Computed values

[r2SCAN + a Boltzmann size-effect model] Pd2Be in I4/mmm, single-crystalline, (101) top surface, in-plane current with I ⟂ [010], specularity parameter p = 0 at all surfaces (remark: not checked against measurements; its bulk resistivity comes from a calculation that missed its lab check): thin-film resistivity at 295 K (5 nm thick) = 13.6 μΩ cm, thin-film resistivity at 295 K (10 nm thick) = 9.52 μΩ cm, thin-film resistivity at 295 K (20 nm thick) = 7.16 μΩ cm
[r2SCAN + a Boltzmann size-effect model] Rh, single-crystalline, (110) top surface, in-plane current with I ⟂ [1-10], specularity parameter p = 0 at all surfaces: thin-film resistivity at 295 K (5 nm thick) = 8.61 μΩ cm, thin-film resistivity at 295 K (10 nm thick) = 6.48 μΩ cm, thin-film resistivity at 295 K (20 nm thick) = 5.42 μΩ cm
[PBEsol + a Boltzmann size-effect model] Zr3Al in Pm-3m, averaged over orientations, single crystal with fully diffuse surfaces (remark: not checked against measurements; its bulk resistivity comes from a calculation that missed its lab check): thin-film resistivity at 295 K (5 nm thick) = 44.8 μΩ cm, thin-film resistivity at 295 K (10 nm thick) = 37.7 μΩ cm, thin-film resistivity at 295 K (20 nm thick) = 34.2 μΩ cm, thin-film resistivity at 295 K (50 nm thick) = 32.2 μΩ cm
[r2SCAN + a Boltzmann size-effect model] CrB-type NbB, single-crystalline, (101) top surface, in-plane current with I ⟂ [10-1], specularity parameter p = 0 at all surfaces (remark: not checked against measurements; its bulk resistivity comes from a calculation that missed its lab check): thin-film resistivity at 295 K (5 nm thick) = 19.5 μΩ cm, thin-film resistivity at 295 K (10 nm thick) = 14.4 μΩ cm, thin-film resistivity at 295 K (20 nm thick) = 11.5 μΩ cm
[RPBE + a Boltzmann size-effect model] alpha-Ti3AlC2, single-crystalline, specularity parameter p = 0, average over crystal orientations (remark: not checked against measurements; its bulk resistivity comes from a calculation that missed its lab check): thin-film resistivity at 295 K (5 nm thick) = 67.0 μΩ cm, thin-film resistivity at 295 K (10 nm thick) = 50.2 μΩ cm, thin-film resistivity at 295 K (20 nm thick) = 41.1 μΩ cm, thin-film resistivity at 295 K (50 nm thick) = 35.7 μΩ cm
[r2SCAN + a Boltzmann size-effect model] B2 PdAl in Pm-3m, single-crystalline, (111) top surface, in-plane current with I ⟂ [10-1], specularity parameter p = 0 at all surfaces (remark: not checked against measurements; its bulk resistivity comes from a calculation that missed its lab check): thin-film resistivity at 295 K (5 nm thick) = 15.9 μΩ cm, thin-film resistivity at 295 K (10 nm thick) = 11.7 μΩ cm, thin-film resistivity at 295 K (20 nm thick) = 9.47 μΩ cm
[r2SCAN + a Boltzmann size-effect model] half-Heusler NiZnSb, single-crystalline, (110) top surface, in-plane current with I ⟂ [1-10], specularity parameter p = 0 at all surfaces (remark: not checked against measurements; its bulk resistivity comes from a calculation that missed its lab check): thin-film resistivity at 295 K (5 nm thick) = 14.8 μΩ cm, thin-film resistivity at 295 K (10 nm thick) = 11.5 μΩ cm, thin-film resistivity at 295 K (20 nm thick) = 9.69 μΩ cm
[r2SCAN + a Boltzmann size-effect model] Li2RhAl in F-43m, (110) top surface, current in that plane and perpendicular to [1-10], single crystal with fully diffuse surfaces (remark: not checked against measurements; its bulk resistivity comes from a calculation that missed its lab check): thin-film resistivity at 295 K (5 nm thick) = 16.2 μΩ cm, thin-film resistivity at 295 K (10 nm thick) = 12.1 μΩ cm, thin-film resistivity at 295 K (20 nm thick) = 9.78 μΩ cm
[r2SCAN + a Boltzmann size-effect model] HfNi2Si2 in I4/mmm, single-crystalline, (001) top surface, in-plane current with I ⟂ [100], specularity parameter p = 0 at all surfaces (remark: not checked against measurements; its bulk resistivity comes from a calculation that missed its lab check): thin-film resistivity at 295 K (5 nm thick) = 28.0 μΩ cm, thin-film resistivity at 295 K (10 nm thick) = 22.3 μΩ cm, thin-film resistivity at 295 K (20 nm thick) = 18.9 μΩ cm
[r2SCAN + a Boltzmann size-effect model] Pd2Si in P-62m, single-crystalline, (10-10) top surface, in-plane current with I ⟂ [0001], specularity parameter p = 0 at all surfaces (remark: not checked against measurements; its bulk resistivity comes from a calculation that missed its lab check; the phonons aren't converged): thin-film resistivity at 295 K (5 nm thick) = 42.2 μΩ cm, thin-film resistivity at 295 K (10 nm thick) = 33.9 μΩ cm, thin-film resistivity at 295 K (20 nm thick) = 29.3 μΩ cm
[PBEsol + a Boltzmann size-effect model] orthorhombic PdSi, single-crystalline, specularity parameter p = 0, average over crystal orientations (remark: not checked against measurements; its bulk resistivity comes from a calculation that missed its lab check): thin-film resistivity at 295 K (5 nm thick) = 28.1 μΩ cm, thin-film resistivity at 295 K (10 nm thick) = 21.4 μΩ cm, thin-film resistivity at 295 K (20 nm thick) = 17.8 μΩ cm, thin-film resistivity at 295 K (50 nm thick) = 15.7 μΩ cm
[r2SCAN + a Boltzmann size-effect model] AuCu3-type YIn3 in Pm-3m, (111) single crystal, transport along [10-1], fully diffuse surface scattering (p = 0) (remark: not checked against measurements; its bulk resistivity comes from a calculation that missed its lab check): thin-film resistivity at 295 K (5 nm thick) = 22.5 μΩ cm, thin-film resistivity at 295 K (10 nm thick) = 18.2 μΩ cm, thin-film resistivity at 295 K (20 nm thick) = 15.7 μΩ cm
[r2SCAN + a Boltzmann size-effect model] Heusler LiAg2In, single-crystalline, specularity parameter p = 0, average over crystal orientations (remark: not checked against measurements; its bulk resistivity comes from a calculation that missed its lab check): thin-film resistivity at 295 K (5 nm thick) = 16.1 μΩ cm, thin-film resistivity at 295 K (10 nm thick) = 11.9 μΩ cm, thin-film resistivity at 295 K (20 nm thick) = 9.56 μΩ cm, thin-film resistivity at 295 K (50 nm thick) = 8.17 μΩ cm
[r2SCAN + a Boltzmann size-effect model] VRh3 in Pm-3m, (110) single crystal, transport along [001], fully diffuse surface scattering (p = 0) (remark: not checked against measurements; its bulk resistivity comes from a calculation that missed its lab check): thin-film resistivity at 295 K (5 nm thick) = 19.2 μΩ cm, thin-film resistivity at 295 K (10 nm thick) = 15.0 μΩ cm, thin-film resistivity at 295 K (20 nm thick) = 12.6 μΩ cm
[r2SCAN + a Boltzmann size-effect model] IrO2 in P42/mnm, (101) top surface, current in that plane and perpendicular to [010], single crystal with fully diffuse surfaces (remark: not checked against measurements; its bulk resistivity comes from a calculation that missed its lab check): thin-film resistivity at 295 K (5 nm thick) = 19.8 μΩ cm, thin-film resistivity at 295 K (10 nm thick) = 14.6 μΩ cm, thin-film resistivity at 295 K (20 nm thick) = 11.7 μΩ cm
[r2SCAN + a Boltzmann size-effect model] CsCl-type LiAg, single-crystalline, (111) top surface, in-plane current with I ⟂ [10-1], specularity parameter p = 0 at all surfaces (remark: not checked against measurements; its bulk resistivity comes from a calculation that missed its lab check): thin-film resistivity at 295 K (5 nm thick) = 20.9 μΩ cm, thin-film resistivity at 295 K (10 nm thick) = 14.2 μΩ cm, thin-film resistivity at 295 K (20 nm thick) = 10.7 μΩ cm
[r2SCAN + a Boltzmann size-effect model] alpha-Ti3SiC2, (10-10) single crystal, transport along [-12-10], fully diffuse surface scattering (p = 0) (remark: not checked against measurements; its bulk resistivity comes from a calculation that missed its lab check): thin-film resistivity at 295 K (5 nm thick) = 33.4 μΩ cm, thin-film resistivity at 295 K (10 nm thick) = 25.8 μΩ cm, thin-film resistivity at 295 K (20 nm thick) = 21.4 μΩ cm
[r2SCAN + a Boltzmann size-effect model] CaCu5 in P6/mmm, single-crystalline, (11-20) top surface, in-plane current with I ⟂ [0001], specularity parameter p = 0 at all surfaces (remark: not checked against measurements; its bulk resistivity comes from a calculation that missed its lab check): thin-film resistivity at 295 K (5 nm thick) = 20.7 μΩ cm, thin-film resistivity at 295 K (10 nm thick) = 14.3 μΩ cm, thin-film resistivity at 295 K (20 nm thick) = 10.7 μΩ cm
[r2SCAN + a Boltzmann size-effect model] δ-Ni5Ga3, (010) top surface, current along [001], single crystal, fully diffuse surfaces, setting with a < b (remark: not checked against measurements; its bulk resistivity comes from a calculation that missed its lab check): thin-film resistivity at 295 K (5 nm thick) = 21.0 μΩ cm, thin-film resistivity at 295 K (10 nm thick) = 17.2 μΩ cm, thin-film resistivity at 295 K (20 nm thick) = 15.1 μΩ cm
[r2SCAN + a Boltzmann size-effect model] CaRh2Ge2 in I4/mmm, single-crystalline, (110) top surface, in-plane current with I ⟂ [1-10], specularity parameter p = 0 at all surfaces (remark: not checked against measurements; its bulk resistivity comes from a calculation that missed its lab check): thin-film resistivity at 295 K (5 nm thick) = 20.1 μΩ cm, thin-film resistivity at 295 K (10 nm thick) = 14.7 μΩ cm, thin-film resistivity at 295 K (20 nm thick) = 11.7 μΩ cm
[r2SCAN + a Boltzmann size-effect model] Ni5Al3 in Cmmm, (001) top surface, current along [110], single crystal, fully diffuse surfaces, setting with a < b (remark: not checked against measurements; its bulk resistivity comes from a calculation that missed its lab check): thin-film resistivity at 295 K (5 nm thick) = 31.4 μΩ cm, thin-film resistivity at 295 K (10 nm thick) = 23.3 μΩ cm, thin-film resistivity at 295 K (20 nm thick) = 19.1 μΩ cm
[r2SCAN + a Boltzmann size-effect model] ZrCo2Si2 in I4/mmm, single-crystalline, specularity parameter p = 0, average over crystal orientations (remark: not checked against measurements; its bulk resistivity comes from a calculation that missed its lab check): thin-film resistivity at 295 K (5 nm thick) = 28.0 μΩ cm, thin-film resistivity at 295 K (10 nm thick) = 21.1 μΩ cm, thin-film resistivity at 295 K (20 nm thick) = 17.4 μΩ cm, thin-film resistivity at 295 K (50 nm thick) = 15.2 μΩ cm
[RPBE + a Boltzmann size-effect model] LiRuIn2 in Fm-3m, single-crystalline, specularity parameter p = 0, average over crystal orientations (remark: not checked against measurements; its bulk resistivity comes from a calculation that missed its lab check): thin-film resistivity at 295 K (5 nm thick) = 21.8 μΩ cm, thin-film resistivity at 295 K (10 nm thick) = 16.9 μΩ cm, thin-film resistivity at 295 K (20 nm thick) = 14.3 μΩ cm, thin-film resistivity at 295 K (50 nm thick) = 12.8 μΩ cm
[r2SCAN + a Boltzmann size-effect model] D022 HfGa3 in I4/mmm, (101) single crystal, transport along [010], fully diffuse surface scattering (p = 0) (remark: not checked against measurements; its bulk resistivity comes from a calculation that missed its lab check): thin-film resistivity at 295 K (5 nm thick) = 30.5 μΩ cm, thin-film resistivity at 295 K (10 nm thick) = 21.1 μΩ cm, thin-film resistivity at 295 K (20 nm thick) = 16.0 μΩ cm
[r2SCAN + a Boltzmann size-effect model] SrCu2Ga in R-3m, (10-11) single crystal, transport along [-12-10], fully diffuse surface scattering (p = 0) (remark: not checked against measurements; its bulk resistivity comes from a calculation that missed its lab check): thin-film resistivity at 295 K (5 nm thick) = 20.6 μΩ cm, thin-film resistivity at 295 K (10 nm thick) = 15.3 μΩ cm, thin-film resistivity at 295 K (20 nm thick) = 12.5 μΩ cm
[r2SCAN + a Boltzmann size-effect model] Mg2Cu in Fddd, upper face (101), I along [010], single grain, diffuse surfaces (p = 0), lattice axes ordered a < b < c (remark: not checked against measurements; its bulk resistivity comes from a calculation that missed its lab check): thin-film resistivity at 295 K (5 nm thick) = 21.8 μΩ cm, thin-film resistivity at 295 K (10 nm thick) = 14.6 μΩ cm, thin-film resistivity at 295 K (20 nm thick) = 10.6 μΩ cm
[PBEsol + a Boltzmann size-effect model] D022 Al3Nb, D0_22 structure, orientation-averaged, single crystal, diffuse surface scattering (p = 0) (remark: not checked against measurements; its bulk resistivity comes from a calculation that missed its lab check): thin-film resistivity at 295 K (5 nm thick) = 90.6 μΩ cm, thin-film resistivity at 295 K (10 nm thick) = 60.0 μΩ cm, thin-film resistivity at 295 K (20 nm thick) = 42.5 μΩ cm, thin-film resistivity at 295 K (50 nm thick) = 30.4 μΩ cm
[r2SCAN + a Boltzmann size-effect model] MgNiGe in Pnma, (111) single crystal, transport along [1-10], fully diffuse surface scattering (p = 0) (remark: not checked against measurements; its bulk resistivity comes from a calculation that missed its lab check): thin-film resistivity at 295 K (5 nm thick) = 46.7 μΩ cm, thin-film resistivity at 295 K (10 nm thick) = 36.6 μΩ cm, thin-film resistivity at 295 K (20 nm thick) = 31.0 μΩ cm
[RPBE + a Boltzmann size-effect model] C15 ZrMo2, single-crystalline, specularity parameter p = 0, average over crystal orientations (remark: not checked against measurements; its bulk resistivity comes from a calculation that missed its lab check): thin-film resistivity at 295 K (5 nm thick) = 25.0 μΩ cm, thin-film resistivity at 295 K (10 nm thick) = 19.4 μΩ cm, thin-film resistivity at 295 K (20 nm thick) = 16.4 μΩ cm, thin-film resistivity at 295 K (50 nm thick) = 14.6 μΩ cm
[r2SCAN + a Boltzmann size-effect model] B19 MoPt, (110) single crystal, transport along [001], fully diffuse surface scattering (p = 0) (remark: not checked against measurements; its bulk resistivity comes from a calculation that missed its lab check): thin-film resistivity at 295 K (5 nm thick) = 53.5 μΩ cm, thin-film resistivity at 295 K (10 nm thick) = 43.2 μΩ cm, thin-film resistivity at 295 K (20 nm thick) = 37.8 μΩ cm
[r2SCAN + a Boltzmann size-effect model] TaPd2 in Immm, (101) single crystal, transport along [010], fully diffuse surface scattering (p = 0) (remark: not checked against measurements; its bulk resistivity comes from a calculation that missed its lab check): thin-film resistivity at 295 K (5 nm thick) = 21.5 μΩ cm, thin-film resistivity at 295 K (10 nm thick) = 17.1 μΩ cm, thin-film resistivity at 295 K (20 nm thick) = 14.7 μΩ cm
[r2SCAN + a Boltzmann size-effect model] 4H hexagonal Ag, single-crystalline, (10-10) top surface, in-plane current with I ⟂ [-12-10], specularity parameter p = 0 at all surfaces: thin-film resistivity at 295 K (5 nm thick) = 8.48 μΩ cm, thin-film resistivity at 295 K (10 nm thick) = 5.71 μΩ cm, thin-film resistivity at 295 K (20 nm thick) = 4.00 μΩ cm